First-principles data

cadmium telluride (CdTe), Ge-on-Cd substitution (GeCd), charge 0, atom: Cd with 4 Te at 2.84 Å, 4.7 Å from the defect
functional: PBEsol ΔSCF on r2SCAN geometries
remark: such values missed their lab check, which had only other elements
core-level Cd 3d binding-energy shift (relative to the perfect crystal): 0.01 eV